DFT results

With LAK on r2SCAN geometries, we obtain for a Ga atom (bonded to 4 O at 1.78 to 1.91 Å) in amorphous InGaZnO4 (cooled at 3 K/ps) (defect-free, quenched sample 8) (remark: such values missed their lab check; a learned potential made the glass) a quadrupole coupling C_Q of ⁷¹Ga of -20.3 MHz.